First-principles data

1. HfZrMoN3 (space group P-6m2): HISS calculated E_g 0.00 eV
2. zinc silicon nitride (space group P3m1): mTASK calculated E_g 1.88 eV
3. Hf2RhNiCu2Al2 (space group P-4m2): HSE06 calculated E_g 0.00 eV
4. Ca2BiI (space group R-3m): SCAN0 calculated E_g 2.53 eV
5. InAlPSb (space group Pmm2), at 1 GPa: PBEsol calculated E_g 0.31 eV
6. Rb3CuI2 (space group Immm), on the lattice of Rb3AuI2: r2SCAN calculated E_g 2.64 eV
7. NiAuBi3 (space group P2_1/m), shear strain of +6.75% between the [010] and [001] directions: HISS calculated E_g 0.00 eV
8. SrCuAgSiSSe3 (space group P1), in the SrCuAgGeSSe3 lattice: M08-SO calculated E_g 3.75 eV
9. WVS3Se (space group P3m1): r2SCAN+D3(BJ) calculated E_g 0.00 eV
10. Sb2BiPTe2Se4 (space group Cm): GW (G0W0 from r2SCAN) calculated E_g 0.71 eV
11. GeAsSe (space group Pnna), -3% (001) biaxial strain: HSE06+D3(BJ) calculated E_g 2.58 eV
12. GaAlN2 (space group P4/nmm): SCAN0 calculated E_g 4.51 eV